Sb$_{2}$Si$_{3}$S$_{9}$ (space group P6$_{3}$/m), +2% equibiaxial strain in (0001), other strain components zero by r²SCAN+D3(BJ) => mean electron mass 0.81 m_e
ZnAc$_{2}$O$_{4}$ (space group I4/mmm), biaxial ε$_{∥}$ = -0.5%, (001) plane by DFT-PBEsol => mean electron mass 0.48 m_e